Simulation summary

We ran transition-state theory on r²SCAN+rVV10 on an isolated Mo adatom on Cu(110) under 1.5% biaxial compressive strain (remark: not checked against measurements; the adatom is metastable, as it's lower once it enters or rearranges the surface; functionals disagree on its spin; the prefactor is assumed, and may be tenfold off) and found that its rate per path of exchange with a surface atom (25 °C) is 1.2e+09 s⁻¹, its rate per path of exchange with a surface atom (100 °C) is 5.1e+09 s⁻¹, its rate per path of exchange with a surface atom (250 °C) is 2.6e+10 s⁻¹ and its rate per path of exchange with a surface atom (400 °C) is 6.6e+10 s⁻¹. We ran r²SCAN on a Ga atom (neighbours O at 1.86, 1.90 and 1.92 Å; nearest metal Zn at 2.92 Å; 1.91 Å from the defect) with the most spin in its sphere at an O vacancy (charge +1; the missing O was bonded to 1 Ga and 3 Zn; nearest metals Ga at 1.9 Å, Zn at 2.5 Å, Zn at 2.6 Å, Zn at 2.7 Å and Ga at 3.6 Å) in amorphous Ga-Zn oxide (Ga:Zn = 1:1) (remark: a learned potential made the glass; this form is never the stable one in HSE06) and found that its net s spin on the atom (in its PAW sphere) is 0.164 electrons, its net p spin on the atom (in its PAW sphere) is 0.120 electrons and its net d spin on the atom (in its PAW sphere) is 0.001 electrons. We ran PBEsol ΔSCF on r²SCAN+rVV10 geometries on an I atom (bonded to Hf; accepting 2 H bonds from N; one of 4 alike) of intact adsorbed HfI4 on β-Si3N4(0001) surface with 6.0 NH2 and 6.0 NH groups per nm² (coverage 0.67 per nm²) (remark: its lab check passed, but had no case like this) and found that its core-level I 3d5/2 binding energy (from the vacuum level of the adsorbate-free surface, calibrated to one measured line) is 623.48 eV. We ran r²SCAN ΔSCF on r²SCAN+rVV10 geometries on an Al atom (in AlCl2; bonded to 2 Cl, and to 2 O of the surface) of reacted AlCl3 (split into AlCl2 (on O and Zr) and Cl (on Zr)) on bare monoclinic ZrO2(-111) (coverage 0.75 per nm²) (remark: its lab check passed, but had no case like this; its calibration, in a metal, may not carry over; other products may be lower) and found that its core-level Al 2p3/2 binding energy (from the vacuum level of the adsorbate-free surface, calibrated to one measured line) is 79.43 eV. We ran GGA-PBEsol on grain-boundary self-diffusion of Ag along the Σ5 (310)[001] STGB in fcc Ag (remark: the same calculation in r2SCAN missed its lab check) and found that its formation energy of the Ag vacancy is 0.64 eV and its formation energy of the Ag self-interstitial is 0.33 eV. We ran r²SCAN on an intact O2 molecule in the interstitial space of amorphous In–Ga–Zn oxide (In/Ga/Zn = 10/1/1) (at a site beside a void where it rests at charge 0 as a triplet O2 molecule, with O bonded to no metal, and O bonded to no metal) (remark: a learned potential made the glass; not checked against measurements, and a related check on crystals missed; one site in one model; includes a lasting rearrangement of the glass) and found that its effective correlation energy U is 0.42 eV. We ran ωB97M-V/SMD//B3LYP-D4 with 12 explicit outer waters and a learned potential's vibrations on the aqueous conversion of [Ta(O2)(OH)4(H2O)]⁻ (pentagonal bipyramidal, singlet, ligand bound by 2 O) to [Ta(O2)(OH)4]⁻ (trigonal prismatic, singlet, ligand bound by 2 O) (balanced by liquid water; ligand, in any protonation state: peroxide) (remark: not checked against measurements; unsure by about 10 kJ/mol) and found that its standard Gibbs energy change at 25 °C is 17.0 kJ/mol. When a neutral H atom interacting with a neutral I atom in vacuum (lowest electronic state found, spin-unrestricted) is calculated with scalar-relativistic r²SCAN, the expectation value of S² (1.2 Å apart) is 0.00 and the expectation value of S² (1.3 Å apart) is 0.00. We ran harmonic transition-state theory on RPBE//rev-vdW-DF2 on NO(a) → N(a) + O(a) on the (110) face of molybdenum precovered with oxygen at 10.7 atoms/nm² (1.12 nm² cell) (remark: the layer rearranges into a higher form than its reference, and a lower one may exist; the layer has a lower arrangement that the search missed; the barrier may be too high, as the path starts above the reactants' lowest state; no saddle was found on the path) and found that its log10 of the forward rate constant in s⁻¹ (200 °C) is 8.3, its log10 of the forward rate constant in s⁻¹ (300 °C) is 9.2, its log10 of the forward rate constant in s⁻¹ (400 °C) is 9.9 and its log10 of the backward rate constant in s⁻¹ (300 °C, per site at unit coverages) is -16.8. We ran r²SCAN+rVV10 on a Mo atom (in C10H23MoN3; bonded to 3 N, and to O of the surface) of the adsorbed product of the step O-Mo(NtBu)2(NMe2)* + O → O-Mo(NtBu)2(NMeCH2)* + OH (earlier: Mo(NtBu)2(NMe2)2 binds at O-H and loses NMe2 as HNMe2) on α-cristobalite SiO2(101) surface with 4.9 single silanol groups per nm² (coverage 0.61 per nm²) (remark: the product may have lower forms) and found that its shortest bond length Mo-N is 1.74 Å, its longest bond length Mo-N is 2.11 Å, its bond length Mo-O (to the surface) is 1.95 Å and its height above the adsorbate-free surface's top heavy atom is 1.5 Å. We ran r²SCAN+rVV10 on (111)-oriented polar orthorhombic HfO2 (space group Pca2_1) between short-circuited (0001)-oriented ruthenium electrodes (6 cation planes thick, hcp Ru strained to fit the film, abrupt single-domain model, polarization counted from cubic fluorite) (remark: not checked against measurements) and found that its lower principal strain of the electrode to fit the film (positive if tensile) is -0.5 % and its higher principal strain of the electrode to fit the film (positive if tensile) is 2.1 %. We ran PBE0-D3(BJ)//ωB97X-D3(BJ) on the gas-phase dissociative electron attachment e⁻ + GeH(NH2)3 → Ge(NH2)3⁻ + H (remark: not checked against measurements) and found that its thermochemical threshold energy at 0 K is 1.89 eV. When an O atom (bonded to 1 In and 2 Ga; 2.92 Å from the defect) at an O vacancy (charge 0; the missing O was bonded to 3 Ga; nearest metals Ga at 1.5 Å, Ga at 1.7 Å, Ga at 2.5 Å, In at 3.0 Å and Ga at 3.3 Å) in amorphous oxide of In and Ga in the atomic ratio 1:1 is calculated with r²SCAN (remark: not checked against measurements; a learned potential made the glass; with the core hole its sign may differ), the initial-state O 1s binding-energy shift (relative to its element's mean in the defect-free film) is 0.30 eV and the initial-state O 1s binding-energy shift (relative to the same atom without the defect) is -0.11 eV. We ran ωB97X-D3(BJ) on the gas-phase conversion of B(CH3)3 to CH3B(CH3)SiH3 via silylation by SiH4 with release of CH4 and found that its activation entropy at 298 K and 1 bar (from separated reactants, singlet path) is -153.3 J/(mol K) and its zero-point contribution to the activation enthalpy (from separated reactants, singlet path) is 13.0 kJ/mol. When the transition state of the gas-phase ligand exchange TiI4 + SiH3N(CH3)2 → Ti(N(CH3)2)I3 + SiH3I (singlet path) is calculated with ωB97X-D3(BJ), the Si-I distance (forming bond) is 2.61 Å and the Si-I Mayer bond order (forming bond) is 0.72. When an S atom (in F3S; bonded to 3 F, and to 3 Ir of the surface) of reacted SF4 (split into F3S (on Ir) and F (on Ir)) on adsorbate-free Ir(111) (coverage 0.98 per nm²) is calculated with PBEsol ΔSCF on r²SCAN+rVV10 geometries (remark: its lab check passed, but had no case like this; other products may be lower), the core-level S 2p3/2 binding energy (from the Fermi level, calibrated to one measured line) is 166.04 eV. When a neutral B atom interacting with a neutral Tl atom in vacuum (lowest electronic state found, head-on collision, by centre-of-mass energy) is calculated with scalar-relativistic Hartree-Fock (remark: not checked against measurements; lacks spin-orbit coupling, which matters here), the distance of closest approach (at 1 eV) is 1.819 Å, the distance of closest approach (at 3 eV) is 1.665 Å, the distance of closest approach (at 10 eV) is 1.415 Å, the distance of closest approach (at 30 eV) is 1.147 Å and the distance of closest approach (at 100 eV) is 0.869 Å. We ran r²SCAN on an O atom (bonded to 3 In; 3.48 Å from the defect) at interstitial H (charge +1; as a hydroxyl; nearest metals Zn at 2.4 Å, Zn at 2.4 Å, In at 2.5 Å, Zn at 2.8 Å and In at 2.9 Å) in amorphous In-Ga-Zn oxide (In:Ga:Zn = 5:1:6) (remark: such values missed their lab check; a learned potential made the glass) and found that its quadrupole coupling C_Q of ¹⁷O is 3.18 MHz and its field-gradient asymmetry η is 0.32. We ran GGA-PBEsol on Ca-doped polar orthorhombic (Pca2_1) HfO2 with Ca on 3.12% of cation sites, compensating vacancies on 1.56% and uncompensated vacancies on 1.56% of the O sites (stress-free, one quasi-random Hf31CaO62 cell, uniform polarization reversal through the tetragonal structure) (remark: not checked against measurements) and found that its switching barrier is 68.5 meV per formula unit, its energy of the reversed state relative to the start, with the dopants left in place is 23.5 meV per formula unit and its spontaneous polarization (half the charge switched along c) is 50.0 μC/cm². When the aqueous cleavage of the Si-O bond of Si(OH)3-OSiH3 (a cluster model of SiO2) by water (3 further explicit waters, in pure water, an alternative to the lowest path found, associative path) is calculated with r²SCAN-D4/SMD//B3LYP-D4 (remark: this method missed its lab check), the Gibbs energy barrier at 25 °C (largest rise from the reactants or any minimum reached first) is 72.7 kJ/mol. We ran harmonic transition-state theory on RPBE//rev-vdW-DF2 on the reaction CH2CC* → CHCC* + H* on Si-terminated CoSi2(111) and found that its log10 of the forward rate constant in s⁻¹ (200 °C) is 1.8, its log10 of the forward rate constant in s⁻¹ (300 °C) is 3.8, its log10 of the forward rate constant in s⁻¹ (400 °C) is 5.2 and its log10 of the backward rate constant in s⁻¹ (300 °C, per site at unit coverages) is 7.4. When Re_Hf in free-standing monolayer 1T-HfSe2 is calculated with HSE (remark: such sites, shapes and spins missed their lab check), the net spin moment (charge -2) is 1 μB, the distance from the Re atom to its nearest neighbour, Se (charge -2) is 2.55 Å and the Bader charge of the Re atom (charge -2) is 0.64 e. We ran ωB97M-V/C-PCM//B3LYP-D4 with no outer waters on Cu(H2O)4+ + CH5N = Cu(CH5N)(H2O)3+ + H2O (aqueous) (ligand, in any protonation state: methylamine) (remark: the same calculation in ωB97M-V/SMD missed its lab check) and found that its log10 of the binding constant at 25 °C is 6.3. When Ru on Ti's site in TiB2 (space group P6/mmm) is calculated with PBEsol on r²SCAN geometries (remark: not checked against measurements; may not be converged with the cell's size), the solution energy (against bulk Ru and bulk Ti) is 3.94 eV. We ran ωB97M-V/SMD//B3LYP-D4 with no outer waters on aqueous [Fe(CN)3(H2O)3] (octahedral, doublet, ligand bound by 3 C; ligand, in any protonation state: cyanide) and found that its intrinsic atomic orbital charge on Fe is 1.17 e, its mean intrinsic atomic orbital charge per CN ligand is -0.57 e, its mean intrinsic atomic orbital charge per water ligand is 0.18 e, its intrinsic atomic orbital charge on the most positive H is 0.448 e and its spin population on Fe is 1.09. When single Pt atom on free-standing monolayer 1H-TaS2 with one S of the top layer substituted by O (where it lands from below) is calculated with rev-vdW-DF2, the Bader charge of Pt is -0.26 e, the Hirshfeld moment of Pt is 0.00 μB, the net spin moment is 0 μB, the shortest Pt-S distance is 2.26 Å and the shortest Pt-Ta distance is 2.48 Å. When *AlHCl → *AlCl + *H on the Al/Ni-terminated NiAl(110) facet is calculated with harmonic transition-state theory on optB88-vdW//rev-vdW-DF2 (remark: the same calculation in rev-vdW-DF2 missed its lab check on barriers), the log10 of the forward rate constant in s⁻¹ (200 °C) is 12.6, the log10 of the forward rate constant in s⁻¹ (300 °C) is 12.7, the log10 of the forward rate constant in s⁻¹ (400 °C) is 12.8 and the log10 of the backward rate constant in s⁻¹ (300 °C, per site at unit coverages) is 11.4. We ran LAK on r²SCAN geometries on an In atom (bonded to 5 O and 1 H; to 6 O without the defect; 2.03 Å from the defect) at an O vacancy holding one H (charge +1; as H on metal; the missing O was bonded to 1 In and 2 Ga; nearest metals Ga at 1.5 Å, Ga at 2.0 Å, In at 2.5 Å, In at 3.2 Å and Ga at 3.6 Å) in amorphous phase of InGaZnO4 (3 K/ps quench) (remark: such values missed their lab check, which had only other elements; a learned potential made the glass; includes a lasting rearrangement of the glass) and found that its quadrupole coupling C_Q of ¹¹⁵In is -221 MHz. We ran r²SCAN+rVV10 on a full inhibitor layer of phenol (bound by phenol → C6H5O* + ½ H2) on clean tungsten (110) surface (1.48 nm² cell, 2.7 molecules per nm²) and found that its diameter of the widest opening once the most weakly held molecule is removed is 3.4 Å, its fraction of the surface covered by the molecules' van der Waals spheres is 0.88, its diameter of the widest opening is 2.3 Å and its mean height of the molecules' top atoms above the surface is 3.5 Å. We ran PBEsol on r²SCAN+rVV10 geometries on rutile TiO2 with 2 Pb_Ti and 2 V_O per 8-f.u. cell (lowest arrangement found, stress-free, space group Cm, the ideal rutile cell's axes a ≤ b) (remark: this method missed its lab check; the rutile cell is probably only metastable; the rutile cell is partly reconstructed) and found that its optical permittivity along a is 6.99, its optical permittivity along b is 6.99 and its optical permittivity along c is 6.85. When LuMo6S8 (space group R-3) (r2SCAN structure) is calculated with LAK + Boltzmann transport with a constant mean free path (remark: the same calculation in r2SCAN missed its lab check; so anisotropic that a polycrystal's value can lie far from the mean), the apparent carrier density from the size of the mean Hall coefficient at 295 K is 0.385 ×10²² cm⁻³ and the Hall mobility at 295 K per nm of mean free path is 3.40 cm²/(V s). We ran r²SCAN-D4//ωB97X-D3(BJ) on the gas-phase dissociative electron attachment e⁻ + W(O)Me → WO + CH3⁻ (remark: not checked against measurements; a ground state's spin is unsure) and found that its thermochemical threshold energy at 0 K is 3.13 eV.